Calculations on CaGa2As2 (R-3m) with r2SCAN-L yield a V/N of 23 Å³ per atom.
With PET-MAD-S 1.6 (machine-learned potential), we obtain for TiWAlC (P-3m1) a V/N of 14 Å³ per atom.